DFT results

Li2CdPb [F-43m]; GGA-PBE (remark: doubtful); mean Fermi velocity 7.504 10⁵ m/s
MoPt2-type Ni<sub>2</sub>V, -1.5% biaxial strain in the (100) plane, other dimensions held; MS2; mean Fermi velocity 3.523 10⁵ m/s
SiSn [#221]; GGA-PBEsol; mean Fermi velocity 13.62 10⁵ m/s; energy relative to the P3m1 structure 266.6 meV/atom
SiGa [#221]; PW91; mean Fermi velocity 14.77 10⁵ m/s